Calculated properties

| crystal | system | functional | remark | ¹⁷O quadrupolar coupling constant C_Q [MHz] |
|---|---|---|---|---|
| low-density amorphous structure of InGaZnO4 at 4.75 grams per cubic centimetre | O atom (bonded to 2 In and 1 Zn; 3.89 Å from the defect) at an O vacancy holding one H (charge +1; as H on metal; the missing O was bonded to 2 In and 1 Ga; nearest metals Ga at 1.7 Å, In at 2.1 Å, Zn at 3.3 Å, In at 3.4 Å and In at 3.6 Å) | HSE06 on r2SCAN geometries | such values missed their lab check; a learned potential made the glass; includes a lasting rearrangement of the glass | 5.64 |